Computed values

formula	symmetry	system	method	remark	result
cubic LiTiRhPb	F-43m	-	MS2	doubtful	conduction-band effective mass 7.07 m_0
trigonal Y2GaAlN4	P3m1	-	HSE	-	theoretical band gap 2.57 eV
Tl2HgSiSe4	I-42m	-	HSE	-	volume 28.1 Å³/atom
beta-Y2Si2O7	C2/m	-2% biaxial strain in the (001) plane	HSE	-	theoretical minimum vertical band gap 6.792 eV